r2SCAN+rVV10 run on freestanding (-101)-oriented monoclinic Hf0.5Zr0.5O2 (P21/c) thin film with a thickness of 8 cation layers, Hf and Zr in alternate planes, with 1 × (O replaced by 2 Cl) on each face per 35 Å² cell (remark: not checked against measurements) finished: surface stress along the cell's 5.21 Å edge (positive if tensile) = 1.15 N/m, surface stress perpendicular to the cell's 5.21 Å edge (positive if tensile) = 0.80 N/m, magnitude of the shear surface stress along the cell's 5.21 Å edge = 0.01 N/m